We ran r2SCAN0 on Heusler Pd₂HfAl and found that its mean atomic volume is 16.1 Å³ per atom.